Formula & Space group & Theory & Volume-specific absorption cross-section σ$_{abs}$/V of a small sphere in H₂O (400–700 nm) [μm²/μm³] & Volume-specific absorption cross-section σ$_{abs}$/V of a small sphere in H₂O (700–1350 nm) [μm²/μm³] \\
\hline
Sr2CuAs2 & C2/m & r2SCAN+rVV10 & 11 & 1.6 \\